Calculated properties

formula & space group & system & functional & remark & result \\
\hline
Co2AgInAs7 & P2_1/m, no. 11 & - & GGA-PBE & - & volume 20.5 Å³ per atom \\
Ta2Ge & P-3m1, no. 164 & - & MACE-MPA-0 (machine-learned potential) & - & ΔHf 0.10 eV/atom \\
CdZnW2O8 & P2 & - & CHGNet 0.3.0 (machine-learned potential) & without LO-TO splitting & highest Γ-point phonon frequency 827 1/cm \\
SrCaZr2O6 & Imm2 & - & SevenNet-l3i5 (machine-learned potential) & - & volume 14.0 Å³ per atom \\
AgGaSn & I4mm, no. 107 & - & DFT-LDA & doubtful & Fermi velocity averaged over the Fermi surface 10.62 10⁵ m/s \\
V2CO & P-6m2, no. 187 & - & BLYP & - & Fermi velocity averaged over the Fermi surface 2.089 10⁵ m/s \\
TiVO4 & P21/m & -3% biaxial strain in the (100) plane & PBE+U & - & maximum site-projected spin moment 1.004 μB \\
AlB7N8 & Imm2 & - & PBE+D3(BJ) & - & theoretical band gap 2.04 eV \\
PtP2 & C2/c & on the lattice of NiP2 & GGA-PBE & - & lowest zone-center optical phonon frequency (negative if imaginary) 95.77 1/cm \\
Al5InSb6 & P31m, no. 157 & - & HSE06@PBE & - & theoretical band gap 1.43 eV \\
VWO5 & Pmn2_1, no. 31 & - & SevenNet-l3i5 (machine-learned potential) & without LO-TO splitting & highest Γ-point phonon frequency 843 1/cm \\
HgZnTe2 & R3m, no. 160 & - & Stillinger-Weber (force field) & - & C44 13.70 GPa; νH 0.341; polycrystalline longitudinal sound velocity 3.178 km s⁻¹; polycrystalline transverse sound velocity 1.562 km s⁻¹; θD^el 166.4 K \\
cadmium germanium nitride & P3m1, no. 156 & +3% biaxial strain in the (0001) plane, other dimensions held & GGA-PBE & - & mean distance to the closest neighbouring atom 1.978 Å \\
LuSbN2F2 & P-4m2, no. 115 & - & PET-MAD-S 1.6 (machine-learned potential) & - & volume 12.7 Å³ per atom \\
In2GaP3 & P3m1, no. 156 & - & PET-OMat-S (machine-learned potential) & - & volume 24.6 Å³ per atom \\
InGa3As4 & Amm2 & +3% biaxial strain in the (001) plane & GFN1-xTB (tight binding) & - & volume 24.9 Å³ per atom \\